Calculated properties

- Co8IrPt23 (#123): r2SCAN K0 247 GPa